PdTa4(001) slab (Fmmm, orthorhombic), 11.1 Å film / PET-MAD-S 1.6 (machine-learned potential) / surface energy σ: 2.53 J/m2
HfTlS2Cl(100) slab (P2_1/m, monoclinic), 16.0 Å film / HSE06 / computed band-gap energy: 2.50 eV
Ag2Te2Se (C2/m, monoclinic) / r2SCAN / DOS within ~0.2 eV of E_F: 0.507 states/eV per atom
CaF2-type nickel disilicide, neutral Si vacancy, 24-atom cell, Si-rich / r2SCAN / defect formation enthalpy ΔH_f: 0.60 eV